When a nearest-neighbor N<sub>O</sub>–N<sub>O</sub> pair in zircon-type ZrSiO<sub>4</sub> (charge -1, spin 1/2, about C1 symmetry, nucleus: Zr with 7 O at 2.12 to 2.35 Å and 1 N at 2.19 Å, 4.77 Å from the atom with the most spin) is calculated with r2SCAN on HSE06 geometries (remark: this charge is never the stable one), the ⁹¹Zr nuclear quadrupole coupling constant (NQCC) is 18.7 MHz and the atomic spin population (Voronoi partitioning) is 0.012 electrons. When an N atom (in C6H18N3Ti; bonded to 2 C and Ti; one of 3 alike) of the adsorbed product of the step O-H* + Ti(NMe2)4 → O-Ti(NMe2)3* + HNMe2 on OH/H-terminated Si<sub>0.5</sub>Ge<sub>0.5</sub>(100) (OH on Si and H on Ge of each dimer, alternating sides along the row) (coverage = 0.82/nm2) is calculated with r2SCAN on r2SCAN+rVV10 geometries (remark: one random arrangement of the alloy; the product may have lower forms), the Bader atomic charge q(N) in the electronic ground state is -1.24 e, the Bader charge of N with the core hole (hole charge included) is -1.19 e and the Bader electrons gained by the adsorbate upon core-hole creation (overestimates the charge transfer) is 0.16. When the Rh(acac)3/purge/Al(CH<sub>3</sub>)<sub>3</sub>/purge sequence for thermal RhAl ALD on the Al/Rh-terminated RhAl(110) substrate (doses: 10 Pa for 2 s then 100 Pa for 10 s, with 5 s purges, acac: acetylacetonate) is calculated with a mean-field microkinetic model on rev-vdW-DF2 (worse than guessing on published processes) (remark: this model missed its lab check; the model has no sink for the precursor's carbon, so any that stays limits growth; no growth of RhAl, with solid C favoured; that may be false, as this functional puts deposition too far uphill), the net Al loading per cycle at T = 200 °C is 0.0057 atoms/nm² and the net Rh loading per cycle at T = 200 °C is 0.00 atoms/nm². We ran r2SCAN+rVV10//rev-vdW-DF2 on Ru(acac)2(CO)<sub>2</sub>* ⟶ Ru(CH<sub>3</sub>C(O)CHC(CH<sub>2</sub>)O)(acac)(CO)<sub>2</sub>* + H* over Ru(10-15) at a precoverage of 5.9 O nm⁻² (1.69 nm² cell, acac: acetylacetonate) (remark: the same calculation in rev-vdW-DF2 missed its lab check on clean surfaces' barriers; the layer rearranges into a higher form than its reference, and a lower one may exist; the search may have missed a lower arrangement of the layer; it binds differently on the clean surface) and found that its ΔΔE_TS (covered − clean, each vs. gas phase) is 2.46 eV. When zinc blende AlN co-doped with 16.7% Mg and 16.7% Sn on the cation sites (fully relaxed Al<sub>32</sub>Mg<sub>8</sub>Sn<sub>8</sub>N<sub>48</sub> supercell, one special quasi-random structure) is calculated with LDA (remark: not checked against measurements), the energy relative to the wurtzite phase is 13.9 meV per formula unit. When an O atom (in C5H7O2; bonded to C, and to In of the surface; one of 2 alike) of reacted acetylacetone (enol) (split into C5H7O2 (on In) and H (on O)) on fluorinated bixbyite In2O3(111), with 3.4 bridging F per nm² (coverage 0.56 per nm²) is calculated with r2SCAN on r2SCAN+rVV10 geometries (remark: other products may be lower), the Bader atomic charge q(O) in the electronic ground state is -1.23 e, the Bader charge of O with the core hole (hole charge included) is -0.74 e, the Bader electrons gained by the adsorbate upon core-hole creation (overestimates the charge transfer) is 0.20 and the spread of the O 1s initial-state shifts across like atoms (highest minus lowest) is 0.11 eV. When the first transition state in the aqueous cleavage of the Si-Si bond of SiF3-SiH2F (a cluster model of silicon) by HF2⁻ (3 further explicit waters, etchant at 1 mol/L, associative path; at this point: Si-O forms and H transfer) is calculated with B3LYP-D4/C-PCM, the Si(central)–Si(leaving) bond length is 2.327 Å, the abs(ν<sub>imag</sub>) is 136 cm⁻¹, the d(Si–O) of the forming bond is 2.181 Å and the angle between the forming bond and the leaving-group bond is 81 deg. We ran rev-vdW-DF2 on the bond-breaking step CH<sub>3</sub>CH<sub>2</sub>I* → CH<sub>3</sub>CHI* + H* on chlorine-precovered molybdenum (110), 8.9 Cl nm⁻² (A = 1.12 nm²) (remark: the layer rearranges into a higher form than its reference, and a lower one may exist) and found that its stretched C-H bond length in the TS geometry (bond breaking) is 1.44 Å, its absolute value of the transition-state imaginary frequency, frozen slab is 780 cm⁻¹, its net adsorbate charge at the transition state from Bader analysis is -0.34 e and its change in forward activation energy on including zero-point energy is -0.15 eV. When the gas-phase dissociative ionization e⁻ + RhCp(CO)(thf) → RhCp(CO)⁺ + THF + 2 e⁻ (thf: tetrahydrofuran) is calculated with ωB97M-V//ωB97X-D3(BJ) (remark: not checked against measurements), the thermodynamic threshold (T = 0 K) is 7.72 eV. When the amorphous phase of In-Ga-Zn-O with 4:1:1 cation stoichiometry (non-defective) is calculated with r2SCAN with semicore states (remark: such values missed their lab check; a learned potential made the glass), the highest average absolute ⁶⁷Zn quadrupole coupling constant C_Q of 7 quenched models is 31.6 MHz, the sample-to-sample 1σ of the mean ⁶⁷Zn quadrupolar coupling strength C_Q, 7 quenched samples is 4.2 MHz, the mean size of the quadrupole coupling C_Q of ⁷¹Ga, mean over 7 quenched samples is 17.2 MHz, the mean size of the quadrupole coupling C_Q of ⁷¹Ga, lowest of 7 quenched samples is 14.9 MHz, the mean size of the quadrupole coupling C_Q of ⁷¹Ga, highest of 7 quenched samples is 19.3 MHz and the 1σ scatter of the mean quadrupole coupling constant magnitude C_Q of ⁷¹Ga over 7 quenched samples is 1.7 MHz. We ran HSE06 on r2SCAN geometries on an O atom (bonded to 2 In and 1 Ga; 2.75 Å from the defect) at an O vacancy with one H 3.5 Å away (charge -1; as H on metal; the missing O was bonded to 2 In and 1 Zn; the metals nearest to the vacant site are In at 1.6 Å, Zn at 1.7 Å, Zn at 1.8 Å, In at 3.6 Å and Zn at 4.0 Å) in amorphous In-Ga-Zn oxide (In:Ga:Zn = 2:1:2) (remark: such values missed their lab check; a learned potential made the glass; metals trap two of the electrons, and in HSE06 such forms are almost never as stable as charge +1) and found that its ¹⁷O quadrupolar coupling constant C_Q is 6.13 MHz. We ran r2SCAN+rVV10 on the removal of one surface atom as CuF2(g) on copper (100) surface, bare before adsorption, with 23.7 × 10¹⁴ F atoms/cm² adsorbed (cell area 1.01 nm²) (remark: not checked against measurements; a rebuilt layer, which a real surface needn't reach; an upper bound) and found that its E<sub>rem</sub>, lowest value among the sites found, any ligands sourced from the surface is 3.61 eV.